1. Sr4Ir6O19 (space group I23, #197), neutral oxygen monovacancy (VO): r2SCAN change in net magnetic moment per vacancy 2.9 Bohr magnetons
2. SrCo2Al9 (space group P6/mmm, #191), neutral cobalt monovacancy (VCo): r2SCAN change in net magnetic moment per vacancy 0.00 Bohr magnetons
3. Ag2CdSiTe2S2 (space group C2, #5), neutral silver monovacancy (VAg): r2SCAN+rVV10 change in net magnetic moment per vacancy 0.00 Bohr magnetons
4. KAuCd3 (space group Cmcm, #63), neutral cadmium monovacancy (VCd): r2SCAN change in net magnetic moment per vacancy 0.00 Bohr magnetons